Crystal; Space group; Functional; Remark; ΔH_mix relative to HfSnPtS6 (P312) and HfSnPtSe6 (P312) [meV/atom]
HfSnPtSeS5; P1; BEEF-vdW; doubtful: the cell and its end members may not have kept one structure; -2.427
HfPtS3Se3Sn; P1; BEEF-vdW; doubtful: the cell and its end members may not have kept one structure; -1.315